Simulation summary

Mn4CoGe (Cmmm) by PBEsol+DMFT => largest lasting moment of a d shell in the paramagnet 1.397 μB, largest instantaneous moment of a d shell 2.409 μB, mass enhancement of the quasiparticles 2.525